First-principles data

Q: What does r2SCAN give for an O atom (bonded to 2 Ga and 1 Zn; 2.86 Å from the defect) at an O vacancy holding one H (charge +1; as H on metal; the missing O was bonded to 1 Ga and 2 Zn; nearest metals Ga at 1.7 Å, Zn at 1.8 Å, Zn at 2.4 Å, Zn at 3.3 Å and Zn at 3.4 Å) in a-InGaZnO4 (low density, 5.53 g/cc) (remark: such values missed their lab check; a learned potential made the glass)?
A: The ¹⁷O quadrupole coupling constant (C_Q) is 5.50 MHz and the η (EFG) is 0.73.